Crystal  System  Functional  CBM depth below vacuum [eV]  experiment
hexagonal CdTe  (10-10) surface plane, 8.1 Å thick film  HSE06@PBE  3.8  CdTe (cubic, F-43m): electron affinity 4.28 eV